formula & symmetry & case & functional & remark & total spin moment m_s of the cell [Bohr magnetons] & maximum site-projected spin moment [Bohr magnetons] \\
\hline
ReCrO4 & P-43m & point defect N_O, x_N = 12.5% & r2SCAN & - & 9 & 3.167 \\
GeSe2 & Fdd2 & Sb substituting for Ge (site 1 of 2), 16.7% Sb & PBEsol & - & 1 & 0.159 \\
In2AlP2As & P3m1 & neutral As vacancy, 24-atom cell & HSE06 & doubtful & 0.500 & 0.061 \\
AlGa2NP2 & Imm2 & point defect P_i^0, supercell of 30 atoms & LDA & doubtful: the moment doesn't fit the electron count, so bands are partly filled on this k-mesh & 0.652 & 0.304 \\
W2GaCuO8 & P2 & point defect N_O (site 3 of 4), x_N = 6.25% & r2SCAN+D3(BJ) & - & 1 & 0.462 \\
B3 AlP & - & point defect Hg_Al, 1/27 substitution & r2SCAN & doubtful & 0.075 & 0.005 \\
MoSSe & - & point defect Cl_Se in a sheet, x_Cl = 25% & PBEsol & doubtful: the moment doesn't fit the electron count, so bands are partly filled on this k-mesh & 0.520 & 0.149 \\
ordered Mg0.25Zn0.75O & Pm-3m & point defect F_i^0, supercell of 32 atoms & PBEsol+D3 & - & 1 & 0.476 \\